First-principles data

crystal; symmetry; case; method; result
ordered Cd0.5Zn0.5Se0.75Te0.25; R3m, rhombohedral; -; HSE06 hybrid DFT; calculated E_g (direct) 1.316 eV
RhPdAs; P4/nmm, tetragonal; (100) face, t_film = 5.8 Å; DFT (PBEsol); surface energy 1.5 J/m2